Computed values

KYS₂ (112̄0) surface (R3̄m, No. 166), 10.1 Å slab | DFT-PBE | calculated minimum direct energy gap: 2.046 eV
Ga5AlP2As4 (Pm), neutral As vacancy (site 2 of 4), 24-atom cell, from the pure elements | DFT (LDA) (remark: doubtful: it includes the strain energy of another functional's geometry) | formation energy: 3.14 eV